When Ba<sub>2</sub>BiSbO<sub>6</sub>(10-11) surface (R-3) (terminated by half a layer of Bi, with O beneath) is calculated with DFT-r2SCAN, the surface energy is 0.78 J/m^2.
We ran r2SCAN+rVV10 on the (10-13) surface of InGeSe3 (P-31m) (ending in Se over Se, Ge (out of GeSe), Se (out of GeSe), In, Se and Se) and found that its outward displacement of the outermost Se atoms relative to the slab centre is -0.08 Å.
We ran DFT-HSE06 on the lanthanum-tantalum pair (La<sub>Hf</sub>–Ta<sub>Hf</sub>) in ordered Hf<sub>0.5</sub>Zr<sub>0.5</sub>O<sub>2</sub> (Pc) (ordered alloy phase) (remark: some electrons of La_Hf–Ta_Hf(-5) may be the host's own; La_Hf–Ta_Hf(-5) may not be converged; shallow levels aren't counted) and found that its q<sub>min</sub> (most negative stable charge) is -5 e.
We ran DFT-HSE06 on a Mn-for-Y substitution in Y2(CN2)3 (R-3c, no. 167) and found that its (+/0) defect level above the top of the valence band is 0.82 eV, its donor ionization energy (+/0) is 4.40 eV, its acceptor ionization energy (0/−) is 1.60 eV and its (0/−) defect level below the bottom of the conduction band is 3.63 eV.
When lithium at the strontium position (Li<sub>Sr</sub>) in Sr<sub>2</sub>Sn (Pnma) (4c position, (x, y, z) = (0.15, 0.25, 0.57)) is calculated with r2SCAN with HSE06 band edges, the acceptor ionization energy (0/−) is 0.01 eV and the (0/−) defect level below the bottom of the conduction band is 0.58 eV.
When the (100) surface of CaIrO3 (Cmcm) (ending in CaIrO3 over CaIrO3) is calculated with DFT-r2SCAN, the work function Φ is 4.04 eV.
When a boron vacancy defect (v<sub>B</sub>) in rhombohedral BS (under the most favorable growth conditions for the defect) is calculated with r2SCAN+rVV10 with HSE06 band edges (remark: further charges may be stable), the defect formation energy at the valence band maximum (q = 0) is 2.52 eV, the defect formation energy at the valence band maximum (q = -1) is 2.73 eV and the defect formation energy at the valence band maximum (q = -2) is 5.30 eV.
When the (20-1) surface of In4Sn3O12 (P1) (ending in 2 O over 2 O and O, from the bulk band edges) is calculated with DFT-r2SCAN, the E<sub>vac</sub> − E<sub>CBM</sub> is 5.65 eV.